DFT results

PBE predicts that La3ScCo4Te4 in P-43m has an electron effective mass m* of 0.65 m0. PBE gives the (101) face of NiIn₂ intermetallic in I4/mcm (film 8.4 angstroms in thickness) a work function of 4.21 eV. PET-OMat-S (machine-learned potential) predicts that WGeSi in I4mm has an incompressibility of 189 GPa. vdW-DF-cx gives a sheet of Ge2TeSe in Pmc21 (3 layers) (remark: doubtful) an electron affinity of 3.71 eV. PBEsol+D3(BJ) predicts that a neutral cadmium vacancy defect in ordered Cd₀.₅Zn₀.₅O in P3m1 (cell size N_atoms = 36) (remark: doubtful: the moment doesn't fit the electron count, so bands are partly filled on this k-mesh) has a net μ_spin per cell of 1.856 μB and a largest atomic spin magnetic moment of 0.321 μB. PBE gives Al₆P₃As₂Sb in C2 an electron effective mass m* of 0.29 m0. PBE+D3(BJ) gives β-gold monoselenide in C2/m an electronic DOS in a window of about ±0.4 eV centered on the Fermi energy of 0.179 states/eV per atom. PBEsol gives HfTi3AuZn in Cm an average distance from Hf to its 12 nearest neighbors of 2.944 Å and an average distance from Ti to its 12 nearest neighbors of 2.901 Å.